First-principles data

## Mo in #229, relaxed [111] tensile loading at a fixed hydrostatic pressure of −2 GPa, stress and strain measured from equilibrium at that pressure
r²SCAN results
distance between the Mo-Mo neighbours that the load stretches most (at 0% tensile strain): 2.736 Å
distance between the Mo-Mo neighbours that the load stretches most (at 1% tensile strain): 2.763 Å
distance between the Mo-Mo neighbours that the load stretches most (at 2.5% tensile strain): 2.804 Å
distance between the Mo-Mo neighbours that the load stretches most (at 5% tensile strain): 2.873 Å
distance between the Mo-Mo neighbours that the load stretches most (at 7.5% tensile strain): 2.941 Å
distance between the Mo-Mo neighbours that the load stretches most (at 10% tensile strain): 3.010 Å